Simulation summary

crystal; symmetry; system; method; remark; result; lab value
lithium niobate-type MgTiO3; -; +2% axial strain in the [11-20] direction; r²SCAN; -; low-frequency dielectric constant 22.6; unstrained MgTiO3 (R-3): static permittivity = 16 (ceramic, at 1 MHz)
tetragonal SrNbNO2; I4cm; -; HSE; -; mean atomic volume 13.4 Å^3/atom; -
monoclinic ordered Y2P0.5As0.5Bi; P2/m; -; PET-OMat-S (machine-learned potential); -; formation energy from the elements -1.21 eV/atom; -
tetragonal PdNiGe; P4/nmm; +1.5% biaxial strain parallel to (110); r²SCAN; -; "lattice constant a 3.615 Å; unit-cell edge length c 6.307 Å; mass per unit volume 9.584 g/cm3; average nearest-neighbor distance ⟨d_NN⟩ 2.412 Å; minimum first-shell distance around Pd 2.490 Å; maximum first-shell bond length around palladium 3.125 Å"; unstrained PdNiGe (PbFCl type, P4/nmm): a = 3.595, c = 6.272 Å (X-ray diffraction), density = 9.74 g/cm³ (X-ray density, X-ray diffraction)
Cs2Li3At5; C2/m; +3.6% biaxial strain in the (100) plane; r2SCAN+rVV10; -; theoretical electronic band gap 3.38 eV; -
monoclinic V4CrW; P2/m; -; mBEEF; -; mean atomic volume 13.2 Å^3/atom; -
WNi6Zn; P4/mmm; -1% biaxial strain in the (001) plane; r²SCAN; without LO-TO splitting; top zone-centre optical mode 287 cm⁻¹; -
Rb4Se3S; P3m1; -; HLE16; -; theoretical electronic band gap 1.98 eV; -
Sc3Ru2Al; P4/mmm; -; r²SCAN; -; "basal-plane resistivity due to electron-phonon scattering at 300 K 8.212 micro-ohm cm; phonon contribution to the c-axis resistivity at 300 K 19.39 micro-ohm cm; λ 0.250; conduction-electron mean free path at 300 K 13.70 nm"; -
tetragonal Sc2AgZn; P4/mmm; -; GGA-PBEsol; -; bulk modulus 87 GPa; -
Nb6C2O3N; Cm; -; MACE-MPA-0 (machine-learned potential); doubtful: it relaxed to a cell whose proportions differ from the given one's by over 8%; mean atomic volume 11.6 Å^3/atom; -
monoclinic Nb2Cu; P21/m; -; GGA-PBEsol; -; N(E) within ~0.2 eV of E_F 0.801 states/eV per atom; -
rhombohedral NiZrO3; R-3; +0.5% biaxial strain parallel to (10-10); HSE; -; mean atomic volume 11.4 Å^3/atom; -
orthorhombic TeO2; Fdd2; -; HSE; -; "lattice constant a 8.258 Å; b-axis lattice constant 10.34 Å; mass per unit volume 5.453 g/cm3; average nearest-neighbor distance ⟨d_NN⟩ 1.871 Å; minimum first-shell distance around O 1.871 Å; maximum first-shell bond length around oxygen 2.113 Å"; TeO2 (P41212): density = 5.9 g/cm³
tetragonal ordered HfSi0.5Ge0.5O4; I-4m2; -; HSE; -; mean atomic volume 11.2 Å^3/atom; -
As4Se3Te3; Cm; -1% biaxial strain in the (100) plane; GW (G0W0 from r2SCAN); -; theoretical electronic band gap 0.76 eV; unstrained As2Se1.5Te1.5 (alloy, amorphous): optical gap = 0.94 eV (optical absorption edge)
orthorhombic Sr2CuS3; Immm; -; HSE; -; mean atomic volume 23.6 Å^3/atom; -
orpiment (As2S3); -; -; PET-OMat-S+D3(BJ) (machine-learned potential); without LO-TO splitting; top zone-centre optical mode 383 cm⁻¹; -
monoclinic MgCd2Zn4O7; Cm; (001)-plane biaxial strain: +1%, cell clamped out of plane; GGA-PBEsol; -; theoretical smallest direct gap 0.702 eV; -
monoclinic Cd2BN2Cl; C2/c; -; PET-MAD-S 1.6 (machine-learned potential); -; "arithmetic mean of the Voigt and Reuss shear moduli 16.95 GPa; VRH-averaged elastic modulus E 46.66 GPa; polycrystalline Poisson's ratio ν (Hill average) 0.376; isotropic aggregate V_P 4.256 km s⁻¹; polycrystalline shear wave velocity 1.897 km s⁻¹; elastic Debye temperature θ_D 245.1 K"; -
orthorhombic TaW2Ge6; C222; -; PET-OMat-S (machine-learned potential); -; "arithmetic mean of the Voigt and Reuss shear moduli 90.43 GPa; VRH-averaged elastic modulus E 228.1 GPa; polycrystalline Poisson's ratio ν (Hill average) 0.261; isotropic aggregate V_P 4.932 km s⁻¹; polycrystalline shear wave velocity 2.803 km s⁻¹; elastic Debye temperature θ_D 369.9 K"; -
ScIn2AlN4; C2/m; -; MS0; -; mean atomic volume 11.3 Å^3/atom; -
trigonal Co2AlSi2; P-3m1; +3% biaxial strain parallel to (0001); GGA-PBEsol; -; "N(E) within ~0.2 eV of E_F 0.344 states/eV per atom; E_strain 23.79 meV/atom; average in-plane stress (tensile positive) 9.915 GPa"; -
In2Ga2AsSb3; P-4m2; -; r²SCAN; -; mean atomic volume 30.3 Å^3/atom; -
tetragonal Rb2TiBr6; I4/m; -; DFT-LDA; -; mean atomic volume 28.9 Å^3/atom; -
trigonal H2AsPZrO6; P3m1; -; HSE06+BSE; -; "E_B of the lowest-lying direct exciton 1.099 eV; first bright exciton energy E_X 5.366 eV; refractive index at λ = 589 nm from the Bethe–Salpeter equation 1.849"; -
CaCuO2; P4/mmm; +1.5% uniaxial strain along [110], other dimensions held; r²SCAN; -; "N(E) within ~0.2 eV of E_F 0.176 states/eV per atom; mean Fermi velocity ⟨v_F⟩ 6.713 10⁵ m/s; E_strain 2.978 meV/atom; uniaxial normal stress (compression negative) 5.420 GPa"; -
In2GaBi3; Cm; -; HSE12s+SOC; -; N(E) within ~0.2 eV of E_F 0.434 states/eV per atom; -
hexagonal Ta4Al3; P6/mmm; -; PET-MAD-S 1.6 (machine-learned potential); -; formation energy from the elements -0.31 eV/atom; -
LaScGa2; P4/mmm; -; GGA-PBEsol; -; "N(E) within ~0.2 eV of E_F 0.605 states/eV per atom; mean Fermi velocity ⟨v_F⟩ 3.654 10⁵ m/s; arithmetic mean of the Voigt and Reuss shear moduli 35.63 GPa; VRH-averaged elastic modulus E 91.46 GPa; elastic constant C11 87.33 GPa; elastic constant C12 64.31 GPa"; -
trigonal SnGeSi4; P3m1; -; r2SCAN+rVV10; -; mean atomic volume 22.6 Å^3/atom; -
orthorhombic RaMg2TeS2; Immm; -; DFT-LDA; -; electron effective mass 0.34 m_e; -